Simulation summary

crystal  space group  system  functional  result
orthorhombic BiNb$_{2}$O$_{6}$F  Imma  -  r2SCAN  cell volume per atom 14 Å³ per atom
rhombohedral Y$_{2}$GeBr$_{2}$  R$\bar{3}$m  -  r2SCAN+D4  bulk elastic modulus 25 GPa
stannite CuZn$_{2}$InS$_{4}$  -  -  r2SCAN  maximum thickness-mode coupling k_t² for longitudinal bulk acoustic waves 0.4 %; highest longitudinal piezoelectric charge constant 2.3 pC/N; e$_{33}$,max 0.20 C m⁻²; maximum effective transverse piezoelectric coefficient e$_{31}$,f 0.23 C m⁻²; maximum piezoelectric voltage constant g$_{33}$ 27.1 mV m/N; highest thin-film figure of merit for energy harvesting (e31,f²/ε) 0.6 GPa
tetragonal In$_{5}$Bi$_{3}$  I4/mcm  -  Meep, on r2SCAN+rVV10  193 nm extinction ratio as a wire-grid polarizer 3.1 dB; 193 nm transmittance as a wire-grid polarizer 28 %
cubic K$_{3}$SbTe$_{3}$  P2$_{1}$3  -  Boltzmann equation in r2SCAN  ratio of coherence conductivity κ$_{c}$ to total lattice thermal conductivity κ$_{L}$ at 300 K (BTE with the r2SCAN functional) 33.03 %; ratio of maximum to minimum directional lattice thermal conductivity at 300 K from the Boltzmann transport equation with the r2SCAN functional 1.00; smallest eigenvalue of the κ$_{L}$ tensor at 300 K (r2SCAN-BTE) 0.24 W m⁻¹ K⁻¹; average frequency-normalised phonon broadening at 300 K at the r2SCAN level 6.2 %; lattice thermal conductivity (κ$_{xx}$ + κ$_{yy}$ + κ$_{zz}$)/3 at 300 K in r2SCAN 0.239 W m⁻¹ K⁻¹
Li3B3As2O9  P21/c  -  HSE06, on the structure from r2SCANh  optical dielectric constant ε$_{∞}$ calculated with HSE06 3.06
hexagonal Ca$_{2}$Au$_{6}$Si$_{3}$  P$\bar{6}$2m  -  r2SCAN  net magnetic moment μ 0.0 μB/atom
rhombohedral Zn$_{2}$InSbO$_{6}$  R3  (11$\bar{2}$0) face  r2SCAN  surface formation energy 1.5 J m⁻²
monoclinic Ni$_{3}$RuSi$_{4}$  Pm  (111) face, treated as non-magnetic  r2SCAN  surface formation energy 2.0 J m⁻²
Ba2LuIrO6  Fm-3m  -  r2SCAN  highest magnetic moment on any atom 0.84 μB; magnetisation μ$_{0M}$ 0.16 T; modulus of the electron spin polarization P(E$_{F}$) 100 %; energy of the lowest non-ferromagnetic order relative to the ferromagnetic state 48 meV per magnetic atom
orthorhombic CaPbZr$_{2}$O$_{6}$  Pmc2$_{1}$  -  r2SCAN  calculated smallest direct band-gap energy E$_{g}$,dir 3.84 eV
tetragonal ZrTiIr  I4mm  -  r2SCAN  rigidity modulus 68 GPa; Young's modulus (Y) 181 GPa